{"compound": "ordered Cd0.75Zn0.25Te0.75S0.25", "space_group": "Pmm2", "system": "ε_[001] = +1%, uniaxial", "method": "HSE06 hybrid DFT", "longest S bond length in the first coordination shell [Å]": 2.574, "mean transverse normal strain [%]": -0.383}
{"compound": "Sr2Ga2Al2TeS7", "space_group": "Cm", "system": "-2.4% uniaxial strain along [100]", "method": "r2SCAN meta-GGA", "remark": "doubtful: two programs disagree under PBEsol", "longest S bond length in the first coordination shell [Å]": 2.299}